{"formula": "ScIrGa", "sg": "P-62m", "xc": "vdW-DF-C09", "DOS within ~0.2 eV of EF [states/eV per atom]": 0.662}
{"formula": "Mg13Ag2", "sg": "P-1", "xc": "r2SCAN", "length of lattice vector a [Å]": 5.871, "b [Å]": 7.532, "unit cell dimension c [Å]": 8.030}
{"formula": "NiO2", "case": "Cl substituting for O in a sheet, 1 in 24", "xc": "HSEsol", "net spin magnetization integrated over the cell [μ_B]": 1}
{"formula": "Zr2Ti5NiSi8", "sg": "Pm", "case": "O_{i}^{0} defect, 32-atom host supercell", "xc": "LDA", "DOS within ~0.4 eV of EF [states/eV per atom]": 0.490}
{"formula": "In5NP4", "sg": "Cm", "case": "neutral In vacancy (site 2 of 5), 30-atom cell, from the pure elements", "xc": "optPBE-vdW", "remark": "doubtful: it includes the strain energy of another functional's geometry", "formation enthalpy [eV]": 3.27}
{"formula": "(100) In5P2AsSb2 surface", "sg": "Imm2", "case": "8.7 Å thick film", "xc": "r2SCAN", "calculated minimum direct band gap [eV]": 1.279}
{"formula": "Sc2Cu3Ga", "sg": "R-3m", "case": "Al_{Ga} defect, 1-in-4 replacement", "xc": "HSE06", "energy of substitution [eV]": 0.01}
{"formula": "(010) Ti5Sb surface", "sg": "Cmmm", "case": "19.5 Å thick film", "xc": "r2SCAN", "average nearest-neighbor distance [Å]": 2.834, "z_max − z_min of the slab's atomic positions [Å]": 17.38, "minimum distance between any two atoms [Å]": 2.819}